First-principles data

Compound, Space group, Case, Method, 3B (3 × bulk modulus) [GPa]
Ru, P6_3/mmc, under negative hydrostatic pressure, r2SCAN, 1014
GaN, P6_3mc, "WZ, hydrostatic tensile loading", r2SCAN, 587